Calculated properties

[rev-vdW-DF2] Al2O3(0001) (α phase, clean surface), ordered monolayer of the thiol C7H8S (R-SH → RS* + H*, R = benzyl, H* on a surface anion), surface density 3.41 molecules per nm², 2 in each cell (remark: this kind of calculation missed its lab check; such tilts were far too large): mean tilt angle θ of the tails relative to the surface normal = 49 deg
[rev-vdW-DF2] pristine (10-10) surface of wurtzite ZnO, ordered monolayer of the sulfonic acid C8H18O3S (R-SO3H → RSO3* + H*, R = octyl, H* on a surface anion), surface density 2.39 molecules per nm², 2 in each cell (remark: this kind of calculation missed its lab check; such tilts were far too large): mean tilt angle θ of the tails relative to the surface normal = 61.5 deg
[rev-vdW-DF2] unmodified GaN (10-10) surface, ordered monolayer of the carboxylic acid C12H24O3 (R-COOH → RCOO* + H*, R = 11-hydroxyundecyl, H* on a surface anion), surface density 4.06 molecules per nm², 2 in each cell (remark: this kind of calculation missed its lab check; such tilts were far too large): mean tilt angle θ of the tails relative to the surface normal = 46 deg
[rev-vdW-DF2] pristine (100) facet of Cu, ordered monolayer of the thiol C11H25NS (R-SH → RS* + ½ H2, R = 11-aminoundecyl), surface density 5.26 molecules per nm², 2 in each cell (remark: this kind of calculation missed its lab check; without the metal adatoms that real thiolates bind; such tilts were far too large): mean tilt angle θ of the tails relative to the surface normal = 29 deg
[rev-vdW-DF2] bare rutile SnO2(110), ordered monolayer of the carboxylic acid C12H24O2 (R-COOH → RCOO* + H*, R = undecyl, H* on a surface anion), surface density 4.66 molecules per nm², 2 in each cell (remark: this kind of calculation missed its lab check; sensitive to the slab's thickness; such tilts were far too large; not every molecule is bonded to the surface; protons moved, so the layer isn't quite the equation's product): mean tilt angle θ of the tails relative to the surface normal = 33.5 deg
[rev-vdW-DF2] (111) face of Si with one Si–H bond per top-layer atom, ordered monolayer of the alkene C13H27N (Si-H* + R-CH=CH2 → Si-CH2CH2R*, R = 11-aminoundecyl), surface density 3.13 molecules per nm², 2 in each cell (remark: this kind of calculation missed its lab check; such tilts were far too large): mean tilt angle θ of the tails relative to the surface normal = 58 deg